We ran PBE on antiperovskite Cr$_{3}$GaN (-1.2% (001) biaxial strain) and found that its volume is 11.0 Å³ per atom.
When ScZnAlO$_{4}$ in R3m, rhombohedral (+1.5% (0001) biaxial strain) is calculated with rigid-ion Morse (force field), the volume is 10.8 Å³ per atom.
When MoIr in P-3m1, trigonal is calculated with r2SCAN, the density is 15.84 g/cm³, the mean distance to the nearest neighbour is 2.708 Å, the lattice constant a is 2.746 Å, the lattice constant c is 18.50 Å and the mean distance from the Ir site to its 12 nearest neighbours is 2.738 Å.
We ran r2SCAN+SOC on C49 HfSi$_{2}$ and found that its density of states within about 0.2 eV of the Fermi level is 0.237 states/eV per atom.
When Ni$_{3}$Ag$_{3}$GaBi in Pmm2, orthorhombic is calculated with PBE, the formation energy is 0.12 eV per atom.
When Mg$_{2}$CdZnO$_{4}$ in P4mm, tetragonal is calculated with PW91 (remark: without LO-TO splitting), the highest zone-center phonon frequency is 555 cm⁻¹.
When In$_{4}$AuSb$_{5}$ in Cm, monoclinic is calculated with PET-OMat-S (machine-learned potential), the shear modulus (Hill average) is 8.25 GPa, the Young's modulus (Hill average) is 23.12 GPa, the Poisson's ratio (Hill average) is 0.401, the longitudinal speed of sound in a polycrystal is 2.894 km/s, the transverse speed of sound in a polycrystal is 1.174 km/s and the elastic Debye temperature is 120.9 K.
We ran PBEsol+U on a 2D slab of MgSn$_{3}$O$_{4}$ (remark: doubtful) and found that its hole mass (harmonic mean over directions) is 6.926 m_e.